formula	system	method	remark	result
amorphous HfO2 with 6.7×10¹⁴ OH/cm²	reaction O-H* + Hf(NMe2)4 → O-Hf(NMe2)3* + HNMe2 (Hf(NMe2)4 = tetrakis(dimethylamido)hafnium) at a full inhibitor layer of octylphosphonic acid (bound by OctPO3H2 + OH* → PC8H17O3* + H* + H2O; 5.0 per nm²), less one molecule per cell,, cell footprint 1.19 nm², gas pressure set to 10 Pa	transition-state theory on ωB97M-V//r2SCAN+rVV10	not checked against measurements; from a constrained structure, not a true saddle; one patch of a glass that a learned potential made; the final products' energy is unknown; the reference layer relaxed to a lower form; with estimated vibrations	log₁₀ of the net reaction rate per surface site (s⁻¹) at 150 °C, side reactions ignored -59.2; log₁₀ of the net reaction rate per surface site (s⁻¹) at 250 °C, side reactions ignored -48.9; log₁₀ of the net reaction rate per surface site (s⁻¹) at 350 °C, side reactions ignored -41.9
bare TiN(100)	reaction Mo(MeCp)(CO)2(NO) → Mo(MeCp)(CO)2(NO)* (between the inhibitors; Mo(MeCp)(CO)2(NO) = dicarbonyl(methylcyclopentadienyl)(nitrosyl)molybdenum) at a full inhibitor layer of acetylacetone (enol) (bound by Hacac → C5H7O2* + ½ H2; 3.4 per nm²), less one molecule per cell,, 1.78 nm² cell, gas at 10 Pa	transition-state theory on r2SCAN+rVV10	not checked against measurements; from a constrained structure, not a true saddle; the top may be a constrained point on the way into the layer; with estimated vibrations	log₁₀ of the net reaction rate per surface site (s⁻¹) at 150 °C, side reactions ignored -1.6; log₁₀ of the net reaction rate per surface site (s⁻¹) at 250 °C, side reactions ignored -1.9
β-phase Si3N4 (0001) facet with areal densities [Cl] = 6.0 nm⁻² and [NH] = 6.0 nm⁻²	reaction N-H* + HfCl4 → N-HfCl3* + HCl, cell footprint 1.50 nm², gas pressure set to 10 Pa	transition-state theory on r2SCAN+rVV10	this method missed its lab check on sticking probabilities; a lower path may exist; with estimated vibrations	log₁₀ of the net reaction rate per surface site (s⁻¹) at 150 °C, side reactions ignored -40.2; log₁₀ of the net reaction rate per surface site (s⁻¹) at 250 °C, side reactions ignored -32.6; log₁₀ of the net reaction rate per surface site (s⁻¹) at 350 °C, side reactions ignored -27.4; log₁₀ of the net reaction rate per surface site (s⁻¹) at 450 °C, side reactions ignored -23.7
amorphous SiO2 with 4.1 OH per nm²	reaction O-H* + Ru(tmm)(CO)3 → O-Ru(CO)3(tmm·H)* (Ru(tmm)(CO)3 = tricarbonyl(trimethylenemethane)ruthenium) at a full inhibitor layer of (dimethylamino)dimethyl(3,3,3-trifluoropropyl)silane (bound by SiMe2(C2H4CF3)(NMe2) + H* → SiC5H10F3* + C2H7N; 2.1 per nm²), 1.45 nm² cell, gas at 10 Pa	transition-state theory on HSE06-D3(BJ)//r2SCAN+rVV10	not checked against measurements; from a constrained structure, not a true saddle; one patch of a glass that a learned potential made; the product can fall back, so it assumes a further step that takes 1 s; the slab has a lower form; with estimated vibrations	log₁₀ of the net reaction rate per surface site (s⁻¹) at 150 °C, side reactions ignored -18.2; log₁₀ of the net reaction rate per surface site (s⁻¹) at 250 °C, side reactions ignored -17.5; log₁₀ of the net reaction rate per surface site (s⁻¹) at 350 °C, side reactions ignored -16.9
bare molybdenum(110)	reaction Mo(CO)6 → Mo(CO)5* + CO* at a full inhibitor layer of bis(dimethylamino)dimethylsilane (bound by SiMe2(NMe2)2 → SiC6H17N2* + ½ H2; 2.0 per nm²), cell footprint 1.54 nm², gas pressure set to 10 Pa	transition-state theory on r2SCAN+rVV10	not checked against measurements; from a constrained structure, not a true saddle; the inhibitors move aside, over an unknown barrier; the top may be a constrained point on the way into the layer; with estimated vibrations	log₁₀ of the net reaction rate per surface site (s⁻¹) at 150 °C, side reactions ignored -5.9; log₁₀ of the net reaction rate per surface site (s⁻¹) at 250 °C, side reactions ignored -5.4; log₁₀ of the net reaction rate per surface site (s⁻¹) at 350 °C, side reactions ignored -5.0
4H-SiC(0001), with one H on each top Si atom	reaction Si-H* + RuO4 → Si-(RuO4·H)*, 0.98 nm² cell, gas at 10 Pa	transition-state theory on HSE06-D3(BJ)//r2SCAN+rVV10	r2SCAN+rVV10 missed its lab check on sticking probabilities; on the hexagonally stacked one of this polytype's two terraces; with estimated vibrations	log₁₀ of the net reaction rate per surface site (s⁻¹) at 150 °C, side reactions ignored 0.2; log₁₀ of the net reaction rate per surface site (s⁻¹) at 250 °C, side reactions ignored 0.4; log₁₀ of the net reaction rate per surface site (s⁻¹) at 350 °C, side reactions ignored 0.5; log₁₀ of the net reaction rate per surface site (s⁻¹) at 450 °C, side reactions ignored 0.7
Ru(0001)-(2×2)-O (0.25 ML, hcp sites)	reaction HfCl4 → HfCl3* + Cl* at a full inhibitor layer of (dimethylamino)trimethylsilane (bound by SiMe3(NMe2) → SiC3H9* + C2H6N*; 1.1 per nm²), less one molecule per cell,, cell footprint 1.76 nm², gas pressure set to 10 Pa	transition-state theory on r2SCAN+rVV10	not checked against measurements; the product can fall back, so it assumes a further step that takes 1 s; with estimated vibrations	log₁₀ of the net reaction rate per surface site (s⁻¹) at 150 °C, side reactions ignored -3.7; log₁₀ of the net reaction rate per surface site (s⁻¹) at 250 °C, side reactions ignored -3.0; log₁₀ of the net reaction rate per surface site (s⁻¹) at 350 °C, side reactions ignored -2.4
amorphous Al2O3 with 7.2 OH per nm²	reaction Ru(cymene)(chd) → Ru(cymene)* + chd (Ru(cymene)(chd) = (1,3-cyclohexadiene)(p-cymene)ruthenium), 1.11 nm² cell, gas at 10 Pa	transition-state theory on optB88-vdW//r2SCAN+rVV10	r2SCAN+rVV10 missed its lab check on sticking probabilities; a lower path may exist; crowded by its periodic images; includes a surface proton's move; one patch of a glass that a learned potential made; other bonds change too; the adsorbed product is no minimum; the products lie above the transition state; the saddle may be that of another motion; the slab has a lower form	log₁₀ of the net reaction rate per surface site (s⁻¹) at 150 °C, side reactions ignored -24.8; log₁₀ of the net reaction rate per surface site (s⁻¹) at 250 °C, side reactions ignored -17.9; log₁₀ of the net reaction rate per surface site (s⁻¹) at 350 °C, side reactions ignored -14.5; log₁₀ of the net reaction rate per surface site (s⁻¹) at 450 °C, side reactions ignored -12.1
bare tungsten(110)	reaction [C8H18O3P]H* + Hf(NMe2)4 → [C8H18O3P]Hf(NMe2)3* + HNMe2 (Hf(NMe2)4 = tetrakis(dimethylamido)hafnium) at a full inhibitor layer of octylphosphonic acid (bound by OctPO3H2 → PC8H18O3* + ½ H2; 5.4 per nm²), cell footprint 1.48 nm², gas pressure set to 10 Pa	transition-state theory on optB88-vdW//r2SCAN+rVV10	not checked against measurements; from a constrained structure, not a true saddle; the final products' energy is unknown; with estimated vibrations	log₁₀ of the net reaction rate per surface site (s⁻¹) at 150 °C, side reactions ignored -105.3; log₁₀ of the net reaction rate per surface site (s⁻¹) at 250 °C, side reactions ignored -86.5; log₁₀ of the net reaction rate per surface site (s⁻¹) at 350 °C, side reactions ignored -73.7
amorphous WO3 with 4.1 OH per nm² (a model of tungsten's native oxide), carrying the product of O-H* + Mo(NtBu)2(NMe2)2 → O-Mo(NtBu)2(NMe2)* + HNMe2	reaction Mo(NtBu)2(NMe2)* + H2 → MoH(NtBu)(NHtBu)(NMe2)*, cell footprint 1.46 nm², gas pressure set to 10 Pa	transition-state theory on HSE06-D3(BJ)//r2SCAN+rVV10	not checked against measurements; one patch of a glass that a learned potential made; the precursor's own reaction is doubtful; the product can fall back, so it assumes a further step that takes 1 s; with estimated vibrations	log₁₀ of the net reaction rate per surface site (s⁻¹) at 150 °C, side reactions ignored -16.9; log₁₀ of the net reaction rate per surface site (s⁻¹) at 250 °C, side reactions ignored -13.2; log₁₀ of the net reaction rate per surface site (s⁻¹) at 350 °C, side reactions ignored -10.7; log₁₀ of the net reaction rate per surface site (s⁻¹) at 450 °C, side reactions ignored -10.1
hydroxylated monoclinic ZrO2(-111), with 4.5 bridging OH per nm², carrying the product of O-H* + Mo(MeCp)(CO)2(NO) → O-Mo(CO)2(NO)* + MeCpH	reaction Mo(CO)2(NO)* + H2 → Mo(CO)(NO)(H2)* + CO (with further changes of bonds, with the co-reactant's H-H bond parted), cell footprint 1.33 nm², gas pressure set to 10 Pa	transition-state theory on HSE06-D3(BJ)//r2SCAN+rVV10	not checked against measurements; other bonds change too; the reference surface relaxed to a lower form	log₁₀ of the net reaction rate per surface site (s⁻¹) at 150 °C, side reactions ignored -7.1; log₁₀ of the net reaction rate per surface site (s⁻¹) at 250 °C, side reactions ignored -5.1; log₁₀ of the net reaction rate per surface site (s⁻¹) at 350 °C, side reactions ignored -3.8; log₁₀ of the net reaction rate per surface site (s⁻¹) at 450 °C, side reactions ignored -2.9
bare copper(111)	reaction Ru(dmpd)2 → C14H21Ru* + H* (by C-H scission; Ru(dmpd)2 = bis(2,4-dimethylpentadienyl)ruthenium) at a full inhibitor layer of butanethiol (bound by BuSH → C4H9S* + ½ H2; 6.1 per nm²), less one molecule per cell,, cell footprint 1.48 nm², gas pressure set to 10 Pa	transition-state theory on rev-vdW-DF2//r2SCAN+rVV10	not checked against measurements; a higher saddle may lie on the way; a product has no bond to the surface, and might desorb; a surface atom is drawn up, over an unknown barrier; an unconfirmed saddle; assumes that the H is carried off; with estimated vibrations	log₁₀ of the net reaction rate per surface site (s⁻¹) at 150 °C, side reactions ignored -38.4; log₁₀ of the net reaction rate per surface site (s⁻¹) at 250 °C, side reactions ignored -31.2; log₁₀ of the net reaction rate per surface site (s⁻¹) at 350 °C, side reactions ignored -26.3
dimerized (100) face of Si0.5Ge0.5 (2×1 reconstruction, every dimer atom singly Cl-terminated)	reaction Cl* + Si3H8 → H* + SiH(SiH3)2Cl, cell footprint 1.22 nm², gas pressure set to 10 Pa	transition-state theory on r2SCAN+rVV10	this method missed its lab check on sticking probabilities; one random arrangement of the alloy	log₁₀ of the net reaction rate per surface site (s⁻¹) at 150 °C, side reactions ignored -15.2; log₁₀ of the net reaction rate per surface site (s⁻¹) at 250 °C, side reactions ignored -12.5; log₁₀ of the net reaction rate per surface site (s⁻¹) at 350 °C, side reactions ignored -10.7; log₁₀ of the net reaction rate per surface site (s⁻¹) at 450 °C, side reactions ignored -9.3
uncovered WC(0001) terminated by W	reaction Ru(EtCp)2 → C14H17Ru* + H* (by C-H scission; Ru(EtCp)2 = bis(ethylcyclopentadienyl)ruthenium) at a full inhibitor layer of (dimethylamino)trimethylsilane (bound by SiMe3(NMe2) → SiC4H12N* + CH3*; 1.1 per nm²), cell footprint 0.88 nm², gas pressure set to 10 Pa	transition-state theory on r2SCAN+rVV10	not checked against measurements; an unconfirmed saddle; assumes that the H is carried off; crowded by its periodic images; with estimated vibrations	log₁₀ of the net reaction rate per surface site (s⁻¹) at 150 °C, side reactions ignored 3.7; log₁₀ of the net reaction rate per surface site (s⁻¹) at 250 °C, side reactions ignored 2.9; log₁₀ of the net reaction rate per surface site (s⁻¹) at 350 °C, side reactions ignored 2.3